Simulation summary

langasite-type La3Ga5SnO14 by r2SCAN, averaged at 300 K -> ⟨mh*⟩ 4.52 mₑ
hexagonal La2O2S by r2SCAN, averaged at 300 K -> ⟨mh*⟩ 1.81 mₑ
As1 Ba1 Rb1 in P63/mmc by a calculation of effective masses (r2SCAN on HSE06+D3's structure, without spin-orbit coupling) -> ⟨mh*⟩ 0.26 mₑ, m*_DOS,e 0.52 mₑ, lightest principal electron mass 0.24 mₑ, effective electron mass mn* in the direction of largest mass 0.40 mₑ, vertical energy gap from the conduction band edge to the next band up 0.41 eV, m*_DOS,h 0.29 mₑ
B2 MgO by a calculation of effective masses (r2SCAN on HSE06's structure, without spin-orbit coupling) -> ⟨mh*⟩ 1.12 mₑ, m*_DOS,e 0.31 mₑ, lightest principal electron mass 0.32 mₑ, effective electron mass mn* in the direction of largest mass 0.32 mₑ, vertical energy gap from the conduction band edge to the next band up 5.00 eV, m*_DOS,h 3.79 mₑ
Ba4 O12 Sn3 Ti1 in Im-3m by a calculation of effective masses (r2SCAN on HSE06's structure, without spin-orbit coupling) -> ⟨mh*⟩ 2.08 mₑ, m*_DOS,e 0.35 mₑ, lightest principal electron mass 0.36 mₑ, effective electron mass mn* in the direction of largest mass 0.36 mₑ, vertical energy gap from the conduction band edge to the next band up 0.57 eV, m*_DOS,h 5.91 mₑ
CdSbSe2I in C2/m by r2SCAN+rVV10, averaged at 300 K -> ⟨mh*⟩ 0.795 mₑ
C1 Cd1 N2 in R3m by r2SCAN, averaged at 300 K -> ⟨mh*⟩ 1.41 mₑ
Ag1 I1 in R3m by r2SCAN+D4, averaged at 300 K -> ⟨mh*⟩ 0.95 mₑ
chalcopyrite AgInSe2 in I-42d by r2SCAN+rVV10, averaged at 300 K -> ⟨mh*⟩ 0.52 mₑ
In1 O16 Sb4 Y3 in P2 by a calculation of effective masses (r2SCAN on HSE06's structure, without spin-orbit coupling) -> ⟨mh*⟩ 2.87 mₑ, m*_DOS,e 0.39 mₑ, lightest principal electron mass 0.34 mₑ, effective electron mass mn* in the direction of largest mass 0.44 mₑ, vertical energy gap from the conduction band edge to the next band up 2.14 eV, m*_DOS,h 3.90 mₑ
Cr2 S3 Sc2 Se3 in R3 by r2SCAN+rVV10, averaged at 300 K -> ⟨mh*⟩ 1.28 mₑ
As2 Mn2 Pb1 in P-3m1 by r2SCAN+rVV10, averaged at 300 K -> ⟨mh*⟩ 0.71 mₑ